First-principles data

Within PBEsol on HSE06 geometries, a Cr(Al) center in α-aluminium oxide (charge +2, spin 1/2, about C1 symmetry, nucleus: O with 3 Al at 1.88 to 2.02 Å and 1 Cr at 1.94 Å, 1.94 Å from the atom with the most spin) is found to have a ¹⁷O Fermi contact term of 1.09 MHz, an A_dip(¹⁷O) (A∥ = A_iso + 2A_dip) of 2.01 MHz, a quadrupolar coupling constant χ of oxygen-17 of -2.98 MHz and a net unpaired spin inside the atomic Voronoi polyhedron of 0.001 electrons.
A nearest-neighbor Sr(Hf)–Y(Hf) pair in HfO₂ (hafnium dioxide) (Pca2₁) (charge 0, spin 1/2, about C1 symmetry, nucleus: O with 3 Hf at 2.06 to 2.22 Å and 1 O at 2.33 Å, 2.33 Å from the atom with the most spin) was studied in HSE (remark: a lower, rearranged state exists; the electron may be partly the host's own), where its ¹⁷O Fermi contact term equals -42.0 MHz, its A_dip(¹⁷O) (A∥ = A_iso + 2A_dip) equals -37.8 MHz, its quadrupolar coupling constant χ of oxygen-17 equals -3.29 MHz, its η_Q equals 0.66, its net unpaired spin inside the atomic Voronoi polyhedron equals 0.226 electrons and its local s-channel spin population (PAW-sphere projection) equals 0.007 electrons.
Within r²SCAN on HSE06 geometries, a nearest-neighbor C(O)–Hf(Zr) pair in monoclinic zirconium oxide (P2₁/c) (charge +3, spin 1/2, on the O site with 3 Zr at a mean 2.09 Å, about C1 symmetry, nucleus: O with 3 Zr at 2.14 to 2.20 Å and 1 Hf at 2.30 Å, 2.54 Å from the atom with the most spin) (remark: in a test radical the isotropic part was over 25% off the all-electron value) is found to have a ¹⁷O Fermi contact term of -14.9 MHz and an A_dip(¹⁷O) (A∥ = A_iso + 2A_dip) of -3.27 MHz.
Within PBEsol on HSE06 geometries, Pt on Ga's site in beta-Ga2O3 (C2/m) (charge 0, spin 1/2, on the Ga site with 6 O at a mean 2.00 Å, about C1 symmetry, nucleus: O with 3 Ga at 1.89 to 2.11 Å and 1 Pt at 2.06 Å, 2.06 Å from the atom with the most spin) is found to have a ¹⁷O Fermi contact term of -11.4 MHz, an A_dip(¹⁷O) (A∥ = A_iso + 2A_dip) of -2.99 MHz, a quadrupolar coupling constant χ of oxygen-17 of -3.27 MHz and a net unpaired spin inside the atomic Voronoi polyhedron of 0.016 electrons.